Formula; Space group; Method; Result
Mg₂PoS; I-42d; r2SCAN+rVV10 shifted to the HSE06 gap; "refractive index at 589 nm (across c) 2.47; refractive index at 589 nm (along c) 2.50"
lanthanum chromium oxide (La₂CrO₅); Pnma; r2SCAN+U shifted to the HSE06 gap; "refractive index at 589 nm (along a) 2.05; refractive index at 589 nm (along b) 2.10; refractive index at 589 nm (along c) 2.10"
CuAu-I-type Ga₂SbAs; -; r2SCAN+rVV10 shifted to the HSE06 gap; "refractive index at 589 nm (across c) 4.42; refractive index at 589 nm (along c) 4.38"
Cs₂Sr₂SbP; P4mm; r2SCAN+rVV10 shifted to the HSE06 gap; "refractive index at 589 nm (across c) 2.90; refractive index at 589 nm (along c) 2.93"